Simulation summary

1. orthorhombic CsMoSe2 (#65): r²SCAN net magnetic moment 0.00 μB per atom
2. Mn3(BO3)4 (R32): GGA-PBE formation energy -1.95 eV per atom
3. hexagonal La2RhAs2 (#194): r²SCAN density 7.03 g/cm³, energy above competing phases 48 meV/atom, cohesive energy 5.27 eV/atom, states at Fermi level 0.68 per eV per atom
4. orthorhombic Li2FeO4 (#70): r2SCAN+U net magnetic moment 0.00 μB per atom
5. cubic AcCrO3 (#221): r2SCAN+U largest atomic moment 2.36 μB, magnetisation 0.00 T, lead of parallel spins over the best other order -113 meV per magnetic atom
6. rhombohedral Cs3CoFeO5 (#160): r2SCAN+rVV10 net magnetic moment 0.00 μB per atom
7. Nowotny–Juza lithium zinc phosphide: r²SCAN density 3.77 g/cm³, cohesive energy 2.66 eV/atom
8. Mn2NbO3F3 (P21): a study of an altermagnet's splitting in HSE06 (with r2SCAN+U's k-mesh correction) (remark: from a coarse k-mesh) mean altermagnetic splitting in HSE06 0.063 eV